compound	symmetry	method	size of the spin moment per plutonium atom with spin-orbit interaction included [μB]	spin contribution to the total magnetic moment with SOC [μB per formula unit]
PuCsP₂S₇	P2₁/c, No. 14	r2SCAN+rVV10	4.62	4.86